First-principles data

Sn2SSe3 (Pmm2) / rVV10 / formation energy: -0.2 eV/atom
Co4Al3Ni (Immm), on the lattice of Co4Pt3Ni / DFT (r2SCAN) / density of states within about 0.2 eV of the Fermi level: 0.420 states/eV per atom / spin polarisation near the Fermi level: -24.45 % / largest spin moment on one atom: 1.673 μB
VW4Ge3 (I4/mcm), -1.5% biaxial strain in the (001) plane / DFT (r2SCAN) / lattice constant a: 9.678 Å / lattice constant c: 4.951 Å / density: 14.38 g/cm³ / mean distance to the nearest neighbour: 2.531 Å / shortest distance from V to its first shell of neighbours: 2.475 Å / longest distance from V to its first shell of neighbours: 2.550 Å
Ti3Te4 (P63/m) / r2SCAN+SOC / density of states within about 0.4 eV of the Fermi level: 0.707 states/eV per atom
Ag3Sn (P63/mmc), +0.8% biaxial strain in the (10-10) plane / PET-OMat-S (machine-learned potential) / energy relative to the unstrained cell: 0.500 meV/atom / mean in-plane stress, positive in tension: 0.583 GPa
Cd3MnS3Se (Amm2), -1% biaxial strain in the (001) plane / MACE-MPA-0 (machine-learned potential) / volume: 26 Å³/atom
CsVAs2S7 (C2) / DFT (PBEsol) / magnetic moment: 0.1 μB/atom
Ti3Cu4 (I4/mmm) / DFT (r2SCAN) / lattice constant a: 3.116 Å / lattice constant c: 19.82 Å / density: 6.866 g/cm³ / mean distance to the nearest neighbour: 2.576 Å [observed: a = 3.13, c = 19.94 Å (tetragonal)]